First-principles data

r2SCAN gives Sc2Fe3Co (R-3m, No. 166) a reflectance (450 nm) of 51 %, a reflectance (550 nm) of 57 %, a reflectance (633 nm) of 62 % and a reflectance (650 nm) of 63 %.
r²SCAN+rVV10 gives C13H13ClN2OS (P-1, No. 2) a mean Bader charge (C) of 0.19 e, a mean Bader charge (H) of 0.13 e, a mean Bader charge (O) of -1.22 e, a mean Bader charge (N) of -1.32 e, a mean Bader charge (S) of -0.04 e and a mean Bader charge (Cl) of -0.25 e.
r2SCAN gives Ca2Ir5Ga4 (Fmmm, No. 69) a resistivity times mean free path along worst axis of 34.3 ×10⁻¹⁶ Ω m².
r²SCAN+U gives Be2MnF6 (C2/c, No. 15) a Curie Weiss temperature of 4.1 K.
r²SCAN+rVV10 predicts that C18H20Cd2N10O12 (P-1) has a shear modulus of 10.9 GPa, a Young's modulus of 29.1 GPa, a Poisson ratio of 0.33, a density of 2.26 g/cm³, a hydrostatic bulk modulus of 23.4 GPa and a universal anisotropy index of 3.8.
r2SCAN predicts that Au5In2Sb2 (P-1, No. 2) has a unscreened plasma energy of free electrons of 6.62 eV, a least unscreened plasma energy over polarisations of 6.04 eV, a lowest plasmon of 10.03 eV, a plasmonic quality −ε1/ε2 at 633 nm of 1.5, a sunlight absorbed by an opaque piece of 19 % and a daylight through a 10 nm film of 19 %.
r²SCAN+U predicts that GdCo2CmO6 (Pmc2_1, No. 26) has a volume of 11 Å³ per atom.
r²SCAN+rVV10 gives Ag2ScInSe4 (I-4) a field gradient Vzz (Sc) of -0.65 ×10²¹ V/m², a field gradient's asymmetry (Sc) of 0.00, a quadrupole coupling size (Sc) of 3.48 MHz, a highest NQR line (Sc) of 0.746 MHz, a field gradient Vzz (In) of -0.75 ×10²¹ V/m² and a field gradient's asymmetry (In) of 0.00.